Crystal	Space group	System	Method	²⁷Al C_Q [MHz]	net unpaired spin inside the atomic Voronoi polyhedron [electrons]
wurtzite AlN	P63mc	Tc incorporated on the Al sublattice (Tc_{Al}), charge +1, spin 1/2, about Cs symmetry, nucleus: Al with 4 N at 1.87 to 1.91 Å, 3.16 Å from the atom with the most spin, mean of 2 alike	DD-PBE0 on HSE06 geometries	3.92	0.006
α-Al2O3	R-3c	interstitial Ta, charge 0, spin 1/2, about C1 symmetry, nucleus: Al with 5 O at 1.79 to 2.05 Å, 2.31 Å from the atom with the most spin	PBEsol on HSE06 geometries	-14.4	0.011